Simulation summary

HSE12 run on Co3Ag2Cu3 (Cm), neutral Co vacancy (next to 2 Ag, 4 Co and 6 Cu), 24-atom cell (remark: doubtful: the cells may be in different spin or electronic states, so their differences needn't come from the stated change) finished: spin polarisation near the Fermi level = -14.57 %, net spin moment of the cell = 15.58 μB, largest spin moment on one atom = 2.062 μB
r2SCAN run on Hf4CuSi (#124), neutral V(Hf) center, supercell of 24 atoms finished: mean outward shift of the defect site's first shell of neighbours = -0.024 Å, largest shift of a host atom = 0.465 Å
r2SCAN+D4 run on Cu2Te2O5Cl2 (#81), Br(Cl) center, 1-in-8 replacement (remark: not the ground state; doubtful: it includes the strain energy of another functional's geometry) finished: substitution energy = 0.33 eV
HSE06 run on tungsten hemicarbide, (11-20) slab, film thickness ~10 Å finished: calculated band gap = 0.00 eV
r2SCAN+SOC run on (11-20)-oriented BaZn surface (#194), slab thickness = 11.5 Å finished: density of states within about 0.2 eV of the Fermi level = 0.834 states/eV per atom
GFN1-xTB (tight binding) run on SnPbGe4Si10 (Amm2) finished: shear modulus (Hill average) = 33.85 GPa, Young's modulus (Hill average) = 88.20 GPa, highest zone-centre vibration of the computed cell = 448.9 cm⁻¹, Poisson's ratio (Hill average) = 0.303, longitudinal speed of sound in a polycrystal = 5.565 km/s, transverse speed of sound in a polycrystal = 2.961 km/s
r2SCAN+D4 run on calcium dicarbide-III (#12), B(C) center (5-fold site), 1-in-16 replacement finished: substitution energy = 2.62 eV
PBEsol run on NbIr7 (#225), Ag(Ir) center (next to 12 Ir), 1-in-28 replacement (remark: doubtful) finished: substitution energy = 1.11 eV
r2SCAN+D3(BJ) run on Pd13In3 (#38), Cd(In) center (next to 1 In and 11 Pd), 1-in-6 replacement finished: density of states within about 0.4 eV of the Fermi level = 0.786 states/eV per atom
PBEsol run on (100)-oriented CeAgSi2 surface (#63), slab thickness = 8.3 Å finished: density of states within about 0.2 eV of the Fermi level = 1.947 states/eV per atom, spin polarisation near the Fermi level = 59.46 %, largest spin moment on one atom = 0.910 μB
vdW-DF2 run on Sr5Ca (P4/mmm), (110) surface, 13.1 Å film finished: work function = 2.78 eV
BEEF-vdW run on Au2Cu3Zn3 (#47), Ni(Cu) center (next to 4 Au, 4 Cu and 4 Zn), 1-in-12 replacement (remark: doubtful: it includes the strain energy of another functional's geometry) finished: substitution energy = 0.01 eV
PBEsol run on Ni3AuSn6 (R-3m) finished: elastic constant C33 = 165.7 GPa, elastic constant C44 = 45.83 GPa, Poisson's ratio (Hill average) = 0.319, longitudinal speed of sound in a polycrystal = 4.108 km/s, transverse speed of sound in a polycrystal = 2.118 km/s, elastic Debye temperature = 262.1 K
r2SCAN run on Ga6AlSb7 (#1), neutral V(Ga) center (site 4 of 6), 28-atom supercell, referenced to the pure elements finished: formation energy = 2.54 eV
rev-vdW-DF2 run on Ca6YSe8 (#139) finished: density of states within about 0.4 eV of the Fermi level = 0.399 states/eV per atom
rev-vdW-DF2 run on AlB3N2P2 (Cm), sheet, 2 layers (remark: doubtful) finished: ionization energy = 5.57 eV
r2SCAN run on FrRuF6 (R-3m), (11-20) surface, 4.1 Å film finished: electron affinity = 5.88 eV
BEEF-vdW run on HfPdSi (#157), neutral V(Si) center (next to 3 Hf and 6 Pd), supercell of 27 atoms (remark: doubtful: the average over energy may be far from the value at the Fermi level itself, and can even change the other way) finished: density of states within about 0.4 eV of the Fermi level = 0.415 states/eV per atom
r2SCAN run on Si8C7Ge (F-43m), neutral C-on-Si antisite (4-fold site), 64-atom cell finished: calculated gap between filled and empty levels = 0.000 eV
HSE06 run on (10-10)-oriented Y2ZrIr3 surface (#194), slab thickness = 9.8 Å (remark: doubtful: it includes the strain energy of another functional's geometry) finished: surface energy = 1.90 J/m2
r2SCAN run on LaBi3, (100) film, about 9 Å thick ({110} on the underlying tetragonal axes), with Sb for the outermost Bi finished: density of states within about 0.2 eV of the Fermi level = 0.511 states/eV per atom
HISS run on Ba2HfOS3 (#71), As(S) center (next to 1 Hf), 1-in-15 replacement finished: calculated widest gap near the Fermi level = 1.795 eV, calculated gap between filled and empty levels = 1.795 eV, net spin moment of the cell = 1 μB, largest spin moment on one atom = 0.532 μB
vdW-DF-cx run on MnNi5, (10-10) slab, ~7 Å slab cut parallel to {11-20} of the hexagonal parent structure, with Co occupying the outermost Ni sites finished: density of states within about 0.2 eV of the Fermi level = 1.266 states/eV per atom, spin polarisation near the Fermi level = -57.50 %, largest spin moment on one atom = 2.979 μB
SCAN0 run on Ga7AlSe6S2 (#156) finished: calculated widest gap near the Fermi level = 2.644 eV, calculated gap between filled and empty levels = 2.644 eV
r2SCAN run on ordered Cs2S0.5Se0.5 (#166) finished: elastic constant C44 = 6.43 GPa, Poisson's ratio (Hill average) = 0.333, longitudinal speed of sound in a polycrystal = 2.407 km/s, transverse speed of sound in a polycrystal = 1.204 km/s, elastic Debye temperature = 110.8 K
r2SCAN run on (010)-oriented CaIrO4 surface (#14), slab thickness = 10.3 Å (remark: doubtful) finished: work function = 5.20 eV
HSE06 run on ordered Hf0.75Ti0.25O2 (#215) finished: calculated widest gap near the Fermi level = 5.143 eV, calculated gap between filled and empty levels = 5.143 eV
r2SCAN+rVV10 run on Li2MgMnF6 (#146), Pt(Li) center (site 1 of 2), 1-in-8 replacement finished: net spin moment of the cell = 21 μB, largest spin moment on one atom = 4.388 μB
r2SCAN run on Sc3RhNi2Sn3 (#189) finished: density of states within about 0.2 eV of the Fermi level = 0.372 states/eV per atom
HSEsol run on (100)-oriented NiIn3 surface (#136), slab thickness = 13.5 Å finished: work function = 4.28 eV
rVV10 run on Sn2ZrF8 (#12) (remark: doubtful) finished: mean electron effective mass = 1.20 m_e
PBEsol run on Al6AsP5 (#146) finished: calculated band gap = 1.77 eV